First-principles data

At the HISS level, Pd on the Ga site (Pd_Ga) in cubic GaP (net magnetization 1 μB (q = -2), 0 μB (q = -3)) shows a ΔQ (-2/-3) of 2.05 amu^½ Å and a maximum atomic displacement between charge states -2 and -3 of 0.09 Å.
At the optB88-vdW on rev-vdW-DF2 geometries level, an ordered monolayer of the carboxylic acid C9H18O2 (R-COOH → RCOO* + ½ H2, R = octyl) on bare CoSi2(111), ending in a Si-Co-Si trilayer (remark: this kind of calculation missed its lab check; at one density or more, includes a rearrangement of the surface) shows a packing density with the lowest energy per molecule among 3.28, 4.1 and 5.47 of 4.10 molecules/nm².